{"compound": "WMo2Ni2", "space_group": "C2/m", "system": "(100) surface, 7.9 Å film", "method": "GGA-PBE", "calculated E_gap [eV]": 0.00}
{"compound": "Al2InGa3Sb6(10-10) surface", "space_group": "P31m, trigonal", "system": "13.1 Å film", "method": "GGA-PBEsol", "calculated E_gap [eV]": 0.72}
{"compound": "MgHgZnS3(11-20) surface", "space_group": "P3m1, trigonal", "system": "7.9 Å film", "method": "HSE06@PBE", "calculated E_gap [eV]": 2.85}
{"compound": "Mo3Al", "space_group": "Immm", "method": "PW91", "calculated E_gap [eV]": 0.00, "lab value": "Mo3Al (A15, Pm-3n): band gap = 0 eV (a metal, no gap)"}
{"compound": "antiperovskite Ca3SnO", "space_group": "Pm-3m", "method": "B3LYP", "calculated E_gap [eV]": 0.83}
{"compound": "CdI2-type FeBr2", "method": "GGA-PBE", "calculated E_gap [eV]": 0.00}
{"compound": "GeSb2Te4", "space_group": "R3m, rhombohedral", "method": "r²SCAN+rVV10", "calculated E_gap [eV]": 0.27}
{"compound": "tetrataenite (NiFe)", "system": "(101) facet, 10.1 Å film", "method": "PW91", "calculated E_gap [eV]": 0.00}
{"compound": "TiPdSi2", "space_group": "Pmn2_1, orthorhombic", "method": "vdW-DF", "calculated E_gap [eV]": 0.00}
{"compound": "TiSnS4(110) surface", "space_group": "Imma, orthorhombic", "system": "10.0 Å film", "method": "HSE", "calculated E_gap [eV]": 1.69}
{"compound": "Mg3ZnCl8", "space_group": "P1, triclinic", "method": "LAK", "calculated E_gap [eV]": 5.68}
{"compound": "PdTiMoS6", "space_group": "Cm, monoclinic", "system": "nanosheet, 3 layers", "method": "r²SCAN+rVV10", "calculated E_gap [eV]": 0.00}